| Crystal | System | Theory | Remark | d_min(Ga–N) [Å] | Ga-N bond length (max) [Å] | Distance from Ga to the nearest surface O atom [Å] | Longest Ga–O(surf) bond length [Å] | Height h above the top non-H atom of the adsorbate-free slab [Å] |
|---|---|---|---|---|---|---|---|---|
| (0001)-oriented wurtzite-phase ZnO, surface-hydroxylated to 5.6 bridging OH groups/nm² | Ga atom (in C4H12GaN2; bonded to 2 N, and to 2 O of the surface) of the adsorbed product of the step O-H* + Ga(NMe2)3 → O-Ga(NMe2)2* + HNMe2, 0.92 nm⁻² coverage | r²SCAN+rVV10 | the slab has an unscreened polarization field; the product may have lower forms | 1.85 | 2.00 | 1.78 | 1.94 | 1.4 |